Computed values

| Formula | Symmetry | System | Functional | Result |
|---|---|---|---|---|
| V₇CoBa₂₄O₄₀ | Imm2 | - | r2SCAN+U | volume 18 Å³/atom |
| ZrBa₂F₈ | Pnma | - | the study of doping limits (r2SCAN, against HSE06's band edges) | n-type doping limit below the conduction-band bottom 0.58 eV; p-type doping limit above the valence-band top 0.86 eV; higher doping limit 0.86 eV |
| orthorhombic CrNdO₃ | - | - | r2SCAN+U+rVV10 | formation energy -3.2 eV/atom |
| Ga₆Fe₆Y | Immm | (010) surface plane | r2SCAN | adsorption energy of H by r2SCAN -0.89 eV; adsorption energy of N by r2SCAN -0.37 eV; adsorption energy of H less that of N by r2SCAN -0.52 eV |